Q: What does r²SCAN+rVV10 give for orthorhombic lanthanum manganese indium telluride LaMnInTe3 (Cmcm, orthorhombic)?
A: The La-site V_zz is 4.00 ×10²¹ V/m², the η_Q(La) is 0.04, the magnitude of e²qQ/h at the La site is 19.9 MHz, the highest nuclear quadrupole resonance frequency of lanthanum is 4.27 MHz, the Mn-site V_zz is -1.85 ×10²¹ V/m² and the η_Q(Mn) is 0.01.

Task: estimate the DFT (r2SCAN) result for TiIrPdAl (F-43m).
Answer: heat of formation -0.91 eV/atom